compound & case & functional & remark & average bond length for the stretching mode [angstrom] & axial component of the bond's Cartesian interatomic force constant [eV/Å²] & contrib. of named motion to band [%] \\
\hline
a-SiO₂ (4.1 OH/nm²) & band of the Si-O stretch of OH bonded to Si (the lower in wavenumber of 2 such; one mode per cell) at the reacting site after the step O-H* + SiMe3(NC4H8) → O-SiMe2(NC4H8)* + CH4, cell area 1.5 nm² & r2SCAN+rVV10 & one small patch, and a learned potential made the glass; the product may have lower forms & 1.626 & 25.8 & 70 \\